First-principles data

We ran r2SCAN+rVV10 on NaLaPo2 (R-3m) and found that its mean electron effective mass is 0.51 m_e.
When Pd15Sn4Sb (P4/mmm) is calculated with r²SCAN, the resistivity times mean free path along worst axis is 61.8 ×10⁻¹⁶ Ω m².
We ran r2SCAN + spin-orbit coupling on NaLi<sub>3</sub>Nb<sub>4</sub>O<sub>12</sub> (Im-3) and found that its valence spin splitting is 0.00 meV, its valence spin splitting coefficient α is 0.00 eV Å, its conduction spin splitting is 0.00 meV and its conduction spin splitting coefficient α is 0.00 eV Å.
We ran r2SCAN+U on KLiCoO<sub>3</sub> (Cmcm) and found that its hole mass (along c) is 6.1 m_e, its hole mass (along a) is 6.7 m_e and its hole mass (along b) is 11 m_e.
When Sc<sub>2</sub>ZrRh<sub>5</sub>Ge<sub>2</sub> (P4/mbm) is calculated with r²SCAN, the quadrupole coupling size (Zr) is 7.65 MHz, the highest NQR line (Zr) is 2.30 MHz, the field gradient Vzz (Ge) is -3.79 ×10²¹ V/m², the field gradient's asymmetry (Ge) is 0.24, the quadrupole coupling size (Ge) is 18.0 MHz and the highest NQR line (Ge) is 2.98 MHz.
When Nb3VO8 (Cm) is calculated with r2SCAN+U, the log moment slope with log volume is 0.32 and the hydrostatic bulk modulus is 148 GPa.
When WFeCo (Imma) is calculated with r²SCAN, the resistivity times mean free path along worst axis is 11.3 ×10⁻¹⁶ Ω m² and the spin polarisation of current is 35 %.
When Mg<sub>6</sub>Ag<sub>5</sub>Ge (P2/m) is calculated with r²SCAN, the states at the Fermi level is 0.31 per eV per atom.
We ran HSE on Cs<sub>2</sub>KNp<sub>3</sub>O<sub>12</sub> (R-3m) and found that its calculated band gap is 2.75 eV.
When MgNi<sub>6</sub>Sn<sub>6</sub> (P6/mmm) is calculated with r²SCAN, the resistivity times mean free path along worst axis is 20.6 ×10⁻¹⁶ Ω m².
When CrNi<sub>3</sub>P<sub>4</sub> (Pm) is calculated with r²SCAN, the mean Bader basin volume (Cr) is 9.1 Å³, the mean Bader basin volume (Ni) is 9.9 Å³ and the mean Bader basin volume (P) is 14.7 Å³.
When Sr<sub>3</sub>CaMnO<sub>6</sub> (R-3c) is calculated with r2SCAN+U, the net magnetic moment is 0.00 μB/atom.
We ran r²SCAN on Ti<sub>5</sub>Pd<sub>5</sub>Pt<sub>2</sub> (C2/m) and found that its mean Bader basin volume (Ti) is 10.8 Å³, its mean Bader basin volume (Pd) is 18.1 Å³ and its mean Bader basin volume (Pt) is 20.0 Å³.
We ran r2SCAN+rVV10 on Ac<sub>2</sub>CdN<sub>2</sub>Br<sub>2</sub> (C2/m) and found that its mean electron effective mass is 0.39 m_e.
When Mg2AuGa (Fm-3m) is calculated with r²SCAN, the mean Bader charge (Mg) is 1.60 e, the mean Bader charge (Au) is -2.10 e and the mean Bader charge (Ga) is -1.09 e.
When La<sub>2</sub>Pd<sub>2</sub>Cu (C2/m) is calculated with r²SCAN, the wavelength (dip in reflectance) is 490 nm and the reflectance (dip in reflectance) is 42 %.